SrNiPdSi2 [I-4m2]
functional: r²SCAN
mean Bader effective charge QB of Sr: 1.37 e
mean Bader effective charge QB of Ni: -0.35 e
mean Bader effective charge QB of Pd: -0.95 e
mean Bader effective charge QB of Si: -0.04 e

C2H4N4S [P21/c]
functional: r2SCAN+rVV10
mean Bader effective charge QB of C: 1.36 e
mean Bader effective charge QB of H: 0.48 e
mean Bader effective charge QB of N: -1.32 e
mean Bader effective charge QB of S: 0.65 e

SrNi2Ga9 [P6/mmm]
functional: r²SCAN
mean Bader effective charge QB of Sr: 1.39 e
mean Bader effective charge QB of Ni: -0.64 e
mean Bader effective charge QB of Ga: -0.01 e

Ca2ScRuO6 [P21/c]
functional: r²SCAN
mean Bader effective charge QB of Ca: 1.60 e
mean Bader effective charge QB of Sc: 2.08 e
mean Bader effective charge QB of Ru: 2.14 e
mean Bader effective charge QB of O: -1.24 e